Simulation summary

- ZnSnF6 (zinc hexafluorostannate) (No. 148), p-type conduction: r2SCAN + spin-orbit coupling S (300 K, doping 1e+18 cm⁻³) 795 uV/K, S (300 K, doping 1e+19 cm⁻³) 597 uV/K, S (300 K, doping 1e+20 cm⁻³) 399 uV/K, S (300 K, doping 1e+21 cm⁻³) 200 uV/K
- Sr2ZnMoO6 (No. 225): r²SCAN Mo–O nearest-neighbor distance 1.91 angstrom, Zn–O nearest-neighbor distance 2.06 angstrom, Sr–O nearest-neighbor distance 2.80 angstrom